DFT results

Q: What does HSE06 give for H adatom on free-standing phosphorene?
A: The maximum stable charge state is 1 e and the most negative thermodynamically stable charge is -1 e.

Task: estimate the r2SCAN molecular dynamics result for one impact of a neutral 25 eV He atom on bare W(100) (incident along the normal, on a line that passes 0.46 Å from W at the top and 1.80 Å from W 1.5 Å below the top, slab at 0 K, depths below the host's highest atom, negative above it) (remark: one trajectory, not a mean).
Answer: potential energy gain after 13 fs 1.24 eV, potential energy gain after 16.9 fs 0.51 eV, potential energy gain after 20.8 fs 0.24 eV, potential energy gain after 22.7 fs 0.23 eV, potential energy gain after 26.6 fs 0.29 eV and potential energy gain after 72.3 fs 0.95 eV